Formula	Symmetry	Case	Method	Remark	Result
silicon–strontium neutral-atom pair in isolation	-	lowest electronic state found, spin-unrestricted	scalar-relativistic r²SCAN	-	net number of unpaired electrons at 1.8 Å 0.00; net number of unpaired electrons at 2 Å 0.00; net number of unpaired electrons at 2.2 Å 2
low-density non-crystalline InGaZnO₄ (mass density 5.24 g/cm³)	-	O atom (bonded to 2 In and 1 Zn; 3.01 Å from the defect) at an O vacancy (charge +2; the missing O was bonded to 1 In, 1 Ga and 1 Zn; nearest metals In at 1.8 Å, Zn at 2.1 Å, Ga at 2.5 Å, Zn at 2.8 Å and Zn at 3.1 Å)	r²SCAN	not checked against measurements; a learned potential made the glass; includes a lasting rearrangement of the glass; without the cell's charged background, about 0.2 eV higher per unit of positive charge; with the core hole its sign may differ	initial-state O 1s core-level shift (CLS) from the mean O binding energy in the defect-free film 0.15 eV; initial-state O 1s core-level binding energy shift relative to the same atom in the defect-free structure -0.06 eV
reaction Rh(hfac)(CO)2* → Rh(hfac)(CO)* + CO* on Rh(111)	-	hfac: hexafluoroacetylacetonate	rev-vdW-DF2	this method missed its lab check	activation energy from the adsorbed reactant 0.40 eV; transition-state energy referenced to the vapor-phase reactant -2.98 eV
reaction of HF₂⁻(aq) with the low-k SiOCH model cluster SiF₃-CH₃ that cleaves the Si–C bond	-	3 further explicit waters, etchant at 1 mol/L, associative path	DLPNO-CCSD(T)/CBS//B3LYP-D4 plus ωB97M-V/SMD solvation	this method missed its lab check	Gibbs free energy of association of the separated reactants into the reactant complex at 25 °C 29.8 kJ mol⁻¹; ΔG of TS1 for Si-F bond formation at 25 °C with respect to the separate reactants 31.9 kJ mol⁻¹; Gibbs free energy of the first intermediate (adduct) relative to the separated reactants at 25 °C 11.4 kJ mol⁻¹; ΔG‡ of TS2 (Si–F bond making with H transfer, 25 °C) measured from the separated reactants 41.5 kJ mol⁻¹; second-intermediate free energy referenced to the free reactants (adduct, 25 °C) 40.7 kJ mol⁻¹; Gibbs energy of the third transition state relative to the separated reactants (Si-C breaks and 2 H transfers, 25 °C) 120.2 kJ/mol
alpha-GeTe	-	Ti substitutional on Ge	r²SCAN+rVV10 with HSE06 band edges	this method missed its lab check	lowest stable charge state 0.00 e
AlH⁻ formation through loss of neutral CF₃ in DEA to gaseous AlH(CF₃)	-	-	ωB97M-V//ωB97X-D3(BJ)	not checked against measurements	Eth (thermochemical, 0 K) 1.75 eV
Ge₃Ta₅	I4/mcm, No. 140	r2SCAN structure	PBEsol + Boltzmann transport with a constant mean free path	the same calculation in r2SCAN missed its lab check; the mean Hall coefficient's sign depends on the scattering that is assumed	ordinary low-field Hall coefficient RH for B ∥ a at 295 K (negative for electrons) 0.586 ×10⁻¹⁰ m³/C; RH (ordinary, B → 0, B ∥ c, T = 295 K, negative if electron-like) 15.9 ×10⁻¹⁰ m³/C; orientation-averaged normal Hall coefficient at 295 K (low field, negative for n-type conduction) 5.69 ×10⁻¹⁰ m³/C
the gas-phase reaction Ca(OH)2 → Ca(OH) + OH	-	-	ωB97M-V//PBE0-D3(BJ)	not checked against measurements	reaction enthalpy for bond cleavage at 298 K 460.7 kJ mol⁻¹; Gibbs free energy of reaction at 298 K and 1 bar 420 kJ mol⁻¹; Gibbs free energy of reaction at 500 K and 1 bar 390 kJ mol⁻¹; Gibbs free energy of reaction at 700 K and 1 bar 360 kJ mol⁻¹
unsupported 8-cation-layer (011) slab cleaved from ferroelectric o-Hf₀.₅Zr₀.₅O₂ (Pca21)	-	polar axis c, Hf and Zr in alternate planes, 1×2 cell, with 3 × (OH⁻ added on the positive face and H⁺ added on the negative face) per 75 Å² cell	r²SCAN+rVV10	not checked against measurements; it may have no barrier to the lower form; only metastable	mean bond distance to the cations for 2-coordinate OH on the negatively polarised face 2.19 Å; mean atoms-in-molecules (AIM) charge of OH shared by 2 cations on the negatively poled face -0.70 e
gaseous Si(CH2tBu)(OMe)3	-	name: trimethoxy(neopentyl)silane	binary-encounter-Bethe (BEB) theory on Hartree-Fock orbitals with an ωB97M-V threshold	not checked against measurements	total electron-impact ionization cross section at 70 eV 27.7 Å²; total electron-impact ionization cross section at 100 eV 27.5 Å²; total electron-impact ionization cross section at 200 eV 22.4 Å²; total electron-impact ionization cross section at 500 eV 13.3 Å²; total electron-impact ionization cross section at 1000 eV 8.14 Å²
Th at the Ir(111)/β-Si₃N₄(0001) coincidence interface	-	substituting for Ir 0.9 Å from the interface plane, one solute atom per 1.60 nm², matched at 25:3 surface cells, rotated by 30°, Si3N4 strained by 3.2% and 3.2%	r²SCAN	not checked against measurements; an idealized interface, with no sites tried inside the Si3N4	energy of the segregated solute minus that of the solute on a substitutional site in bulk Ir -4.10 eV
amorphous SiO₂ surface at a coverage of 4.1 OH per nm²	-	Si atom (in a molecule with no bond to the surface; bonded to C and 3 Cl) of intact adsorbed Si(nPr)Cl3, coverage 0.69 per nm²	PBEsol ΔSCF on r²SCAN+rVV10 geometries	not checked against measurements; one small patch, and a learned potential made the glass; the surface is metastable, as it has a lower form	core-level Si 2p3/2 binding-energy shift (relative to Si bonded to C and 3 Cl in gaseous Si(nPr)Cl3) -0.40 eV